Crystal & Space group & Case & Theory & Remark & Result \\
\hline
ordered Mg₀.₅Zn₀.₅S₀.₂₅Se₀.₂₅Te₀.₅ & P4mm, tetragonal & 1/1 superlattice & MACE-MPA-0 (machine-learned potential) & - & formation energy -0.67 eV per atom \\
MoWS$_2$Se$_2$ & P$\bar{6}$m2 & 1/1 superlattice & DFT-r2SCAN & doubtful: it includes the strain energy of another functional's geometry & formation energy -0.79 eV per atom \\
KLaTi$_2$O$_6$ & Pmm2 & - & optB88-vdW & - & calculated band gap 1.88 eV \\
Ag2TaNbO6 & R32 & 2 + 2 superlattice & AM05 & - & calculated band gap 1.42 eV \\
InGaTe$_2$ & - & two-dimensional structure, 2L, θ = 180°, Te atop Te & PBEsol+D3(BJ) & doubtful & electron affinity 3.83 eV \\
tetragonal tin(II) oxide & - & - & DFT (LDA) & - & density of states within about 0.4 eV of the Fermi level 0.055 states/eV per atom \\
ZnHgSTe & P3m1 & - & PET-OMat-S (machine-learned potential) & - & volume 28.2 Å³ per atom \\
InGaAsP & Pmm2 & 1/1 superlattice & DFT-PBE & - & volume 25.0 Å³ per atom \\
CuAlO$_2$ (copper aluminum dioxide) & P3m1 & - & DFT (LDA) & doubtful: it includes the strain energy of another functional's geometry & formation energy -1.83 eV per atom \\
CoBr$_2$ (cobaltous bromide) & - & two-dimensional structure & vdW-DF2 & - & ionization energy 6.37 eV \\
FeBr$_2$ (iron dibromide) & - & two-dimensional structure, bilayer, 180° twist, Br above subsurface Br & r²SCAN+rVV10 & - & density of states within about 0.2 eV of the Fermi level 0.840 states/eV per atom; spin polarisation near the Fermi level -100 %; largest spin moment on one atom 3.580 μB; binding energy of the two layers 0.210 J/m² \\
Bi2SeTe2 & - & sheet & PBE+D3(BJ) & - & electron affinity 4.42 eV \\
InGaS$_2$ & - & two-dimensional structure, 2L, θ = 180°, S-over-hollow registry & rVV10 & doubtful & electron affinity 5.05 eV \\
Ga$_2$AsP & P$\bar{4}$m2 & 2/2 superlattice & DFT-PBE & - & shear modulus (Hill average) 45.64 GPa; Young's modulus (Hill average) 112.0 GPa; Poisson's ratio (Hill average) 0.227; Vickers hardness (empirical estimate) 6.892 GPa; longitudinal speed of sound in a polycrystal 5.312 km/s; transverse speed of sound in a polycrystal 3.157 km/s \\
Cs$_2$V$_2$I$_3$Br$_3$ & P$\bar{3}$m1 & 2/2 superlattice & DFT-r2SCAN & not the ground state; doubtful & hole mass (harmonic mean over directions) 4.298 m_e \\
LaNiC$_2$ (lanthanum nickel dicarbide) & Amm2 & - & DFT (LDA) & doubtful: it includes the strain energy of another functional's geometry & formation energy -0.26 eV per atom \\